Calculated properties

Compound & Symmetry & Theory & Result \\
\hline
RuNi₂Sc₅ & I4/mcm, tetragonal & r2SCAN & absorption cross section per unit volume of a small sphere in water from 400 to 700 nm 13 μm²/μm³; absorption cross section per unit volume of a small sphere in water from 700 to 1350 nm 5.6 μm²/μm³ \\
RbLi2AsSe4 & I-42m & r2SCAN+rVV10 & zz component of the Rb electric-field-gradient tensor in its principal axis system 0.121 ×10²¹ V/m²; η of the EFG at Rb 0.00; absolute value of the nuclear quadrupole coupling constant of rubidium 0.391 MHz; highest Rb NQR frequency 0.196 MHz; zz component of the Li electric-field-gradient tensor in its principal axis system 0.132 ×10²¹ V/m²; η of the EFG at Li 0.00 \\